Calculated properties

[r2SCAN+rVV10 with HSE06 band edges] monolayer MoTe2 on TiN(110) (remark: this method failed a lab check: a barrier's change between two contacts, against spectra): n-type Schottky barrier height = 0.357 eV, p-type Schottky barrier height = 1.02 eV
[r2SCAN+rVV10 with HSE06 band edges] Au(100) on top of SrAl4O7(100) (remark: this method failed a lab check: a barrier's change between two metals on one substrate): n-type Schottky barrier height = 2.94 eV, p-type Schottky barrier height = 2.65 eV
[r2SCAN+rVV10 with HSE06 band edges] BaPd(010) on top of NbFeSb(110) (remark: this method failed a lab check: a barrier's change between two metals on one substrate): n-type Schottky barrier height = 0.665 eV, p-type Schottky barrier height = 0.591 eV
[r2SCAN+rVV10 with HSE06 band edges] IrSi(010) on top of AlInP2(100) [zincblende (110)] (remark: this method failed a lab check: a barrier's change between two metals on one substrate): n-type Schottky barrier height = 1.15 eV, p-type Schottky barrier height = 1.04 eV
[r2SCAN+rVV10 with HSE06 band edges] CuTe(001) on top of Mg3Sb2(0001) (remark: this method failed a lab check: a barrier's change between two metals on one substrate): n-type Schottky barrier height = 0.817 eV, p-type Schottky barrier height = -0.299 eV
[r2SCAN+rVV10 with HSE06 band edges] hexagonal La(0001) on top of BAs(111)B, fit 2 (remark: this method failed a lab check: a barrier's change between two metals on one substrate): n-type Schottky barrier height = 0.597 eV, p-type Schottky barrier height = 1.16 eV
[r2SCAN+rVV10 with HSE06 band edges] Tc(0001) on top of La2SiO5(10-1), fit 3 (remark: this method failed a lab check: a barrier's change between two metals on one substrate): n-type Schottky barrier height = 2.56 eV, p-type Schottky barrier height = 3.68 eV
[r2SCAN with hybrid band edges] a-Al0.7Pr0.3O1.5/GaN insulator-semiconductor interface (remark: a learned potential made the glass; this method failed a lab check: barrier for electrons; 4f levels left out): conduction band offset (Al0.7Pr0.3O1.5 relative to GaN) = 2.21 eV
[r2SCAN+rVV10 with HSE06 band edges] I41md TaP(001) on I-42d AgAlSe2(110) (remark: this method failed a lab check: a barrier's change between two metals on one substrate): n-type Schottky barrier height = 0.848 eV, p-type Schottky barrier height = 1.46 eV
[r2SCAN+rVV10 with HSE06 band edges] 1L GaSe on a CuZn(110) electrode (remark: this method failed a lab check: a barrier's change between two contacts, against spectra): n-type Schottky barrier height = 0.948 eV, p-type Schottky barrier height = 2.04 eV
[r2SCAN+rVV10 with HSE06 band edges] CoGa(110) on top of cubic La2O3(110) (remark: this method failed a lab check: a barrier's change between two metals on one substrate): n-type Schottky barrier height = 2.33 eV, p-type Schottky barrier height = 2.58 eV
[r2SCAN+rVV10 with HSE06 band edges] Ni3Sn4(001) on top of t-HfO2(100) (remark: this method failed a lab check: a barrier's change between two metals on one substrate): n-type Schottky barrier height = 2.58 eV, p-type Schottky barrier height = 3.72 eV
[r2SCAN+rVV10 with HSE06 band edges] TmTl(110) on top of HfS2(0001) (remark: this method failed a lab check: a barrier's change between two metals on one substrate; 4f levels left out): n-type Schottky barrier height = 0.239 eV, p-type Schottky barrier height = 1.61 eV
[r2SCAN+rVV10 with HSE06 band edges] In(001) on top of AlN(11-20) (remark: this method failed a lab check: a barrier's change between two metals on one substrate): n-type Schottky barrier height = 2.43 eV, p-type Schottky barrier height = 3.22 eV
[r2SCAN+rVV10 with HSE06 band edges] 1L InSe on an Ag(111) electrode (remark: this method failed a lab check: a barrier's change between two contacts, against spectra): n-type Schottky barrier height = 0.152 eV, p-type Schottky barrier height = 2.26 eV
[r2SCAN+rVV10 with HSE06 band edges] SrPd5(0001) on top of SrIn2P2(0001) (remark: this method failed a lab check: a barrier's change between two metals on one substrate): n-type Schottky barrier height = 0.855 eV, p-type Schottky barrier height = 0.147 eV
[r2SCAN+rVV10 with HSE06 band edges] Re(0001) on top of t-ZrO2(101) (remark: this method failed a lab check: a barrier's change between two metals on one substrate): n-type Schottky barrier height = 1.72 eV, p-type Schottky barrier height = 3.97 eV
[r2SCAN+rVV10 with HSE06 band edges] 1L SnSe2 on a Ti(0001) electrode (remark: the sheet didn't stay whole; this method failed a lab check: a barrier's change between two contacts, against spectra): n-type Schottky barrier height = 0.729 eV, p-type Schottky barrier height = 0.706 eV
[r2SCAN+rVV10 with HSE06 band edges] Pm-3m MgPd(100) on R-3 Zn2SiO4(11-20) (remark: this method failed a lab check: a barrier's change between two metals on one substrate): n-type Schottky barrier height = 1.04 eV, p-type Schottky barrier height = 3.82 eV
[r2SCAN+rVV10 with HSE06 band edges] NbAu2(10-10) on top of BaSiO3(001) (remark: this method failed a lab check: a barrier's change between two metals on one substrate): n-type Schottky barrier height = 0.322 eV, p-type Schottky barrier height = 6.14 eV
[r2SCAN+rVV10 with HSE06 band edges] 1L Sb2Te3 on a Ru(0001) electrode (remark: the sheet didn't stay whole; this method failed a lab check: a barrier's change between two contacts, against spectra): n-type Schottky barrier height = -0.316 eV, p-type Schottky barrier height = 1.05 eV
[r2SCAN with HSE06 band edges] Tm/InP(110) Schottky junction (remark: this method failed a lab check: a barrier's change between two contacts on one III–V crystal; this method failed a lab check: a barrier's change between two nitrides or other such compounds on Si or Ge; 4f levels left out): n-type Schottky barrier height = -0.167 eV, p-type Schottky barrier height = 1.50 eV
[r2SCAN+rVV10 with HSE06 band edges] Fm-3m Al(111) on C2/c Bi2Ti4O11(201) (remark: this method failed a lab check: a barrier's change between two metals on one substrate): n-type Schottky barrier height = 0.236 eV, p-type Schottky barrier height = 3.32 eV
[r2SCAN+rVV10 with HSE06 band edges] Cs(100) on top of SrS(100) (remark: this method failed a lab check: a barrier's change between two metals on one substrate): n-type Schottky barrier height = 0.0994 eV, p-type Schottky barrier height = 3.32 eV
[r2SCAN with HSE06 band edges] Sn on InGaAs2(110) (remark: this method failed a lab check: a barrier's change between two contacts on one III–V crystal; this method failed a lab check: a barrier's change between two nitrides or other such compounds on Si or Ge): n-type Schottky barrier height = -0.106 eV, p-type Schottky barrier height = 0.625 eV
[r2SCAN+rVV10 with HSE06 band edges] monoclinic MoO2(010) on top of In6WO12(0001) (remark: this method failed a lab check: a barrier's change between two metals on one substrate): n-type Schottky barrier height = 0.332 eV, p-type Schottky barrier height = 3.39 eV
[r2SCAN+rVV10 with HSE06 band edges] Nb(100) on top of AlInN2(010) [wurtzite (10-10)] (remark: this method failed a lab check: a barrier's change between two metals on one substrate): n-type Schottky barrier height = 0.248 eV, p-type Schottky barrier height = 2.27 eV
[r2SCAN+rVV10 with HSE06 band edges] Sc2C(0001) on top of RbLuO2(0001) (remark: this method failed a lab check: a barrier's change between two metals on one substrate): n-type Schottky barrier height = 4.42 eV, p-type Schottky barrier height = 0.750 eV
[r2SCAN+rVV10 with HSE06 band edges] LuS(100) on top of SiC(100) (F-43m) (remark: this method failed a lab check: a barrier's change between two metals on one substrate): n-type Schottky barrier height = 0.768 eV, p-type Schottky barrier height = 1.46 eV
[r2SCAN+rVV10 with HSE06 band edges] Ru2Si(001) on top of ilmenite-type CaSnO3(01-12), fit 2 (remark: this method failed a lab check: a barrier's change between two metals on one substrate): n-type Schottky barrier height = 1.33 eV, p-type Schottky barrier height = 3.47 eV
[r2SCAN+rVV10 with HSE06 band edges] Cd(10-11) on top of MgTi2O5(001) (remark: this method failed a lab check: a barrier's change between two metals on one substrate): n-type Schottky barrier height = 0.953 eV, p-type Schottky barrier height = 3.50 eV
[r2SCAN+rVV10 with HSE06 band edges] TiSi2(111) (Fddd) on top of Si2N2O(010), fit 2 (remark: this method failed a lab check: a barrier's change between two metals on one substrate): n-type Schottky barrier height = 4.01 eV, p-type Schottky barrier height = 2.64 eV